DFT results

formula; symmetry; case; theory; remark; result
Ga2In2PAs3; Cm; -; PBE+D4; doubtful: it includes the strain energy of another functional's geometry; formation enthalpy -0.19 eV atom⁻¹
Co3 Cu3 Pt2; P4mm, tetragonal; -; LAK; -; "electronic density of states near the Fermi level (within about 0.2 eV) 0.488 states/eV per atom; spin polarization ratio near the Fermi energy -59.49 %; max. atomic spin moment ms 2.131 Bohr magnetons"
Ca1 Ga8 Sc1; C2/m, monoclinic; using the BaScGa₈ cell parameters; DFT-PBEsol; doubtful; electronic density of states near the Fermi level (within about 0.2 eV) 0.439 states/eV per atom
Gd2CoTiO6; Fm-3m; -; DFT-HSE06; doubtful: the run may have ended in a false, metastable or unconverged electronic or spin state; magnetic moment 1.50 μB per atom
calcite-type gallium borate; -; -; DFT (LDA); without LO-TO splitting; highest phonon wavenumber at q = 0 (without LO–TO splitting) 1255 cm^-1
titanium orthosilicate; F-43m, cubic; using the ZrSiO₄ cell parameters; DFT-HSE06; -; theoretical VBM–CBM gap 4.94 eV
O5 V1 W1; Pmn2₁, orthorhombic; -; MACE-MPA-0 (machine-learned potential); -; lowest zone-center optical phonon frequency (negative if imaginary) 34.78 cm^-1
CsSrF3; Pm-3m; -; DFT (LDA); -; average electron effective mass 0.45 m₀
Co11 Ge5 Mn4; R-3m, rhombohedral; -; DFT-PBE; -; formation enthalpy -0.21 eV atom⁻¹
Co1 Ru1; Cm, monoclinic; -3% uniaxial deformation along [001]; DFT-PBE; -; theoretical VBM–CBM gap 0.00 eV
Cd1 Hg1 Mg2 Te4; Cm, monoclinic; -; PET-OMat-S (machine-learned potential); -; lowest zone-center optical phonon frequency (negative if imaginary) 23.85 cm^-1
spinel germanium nitride; -; +2% uniaxial deformation along [110]; DFT (LDA); -; average electron effective mass 0.22 m₀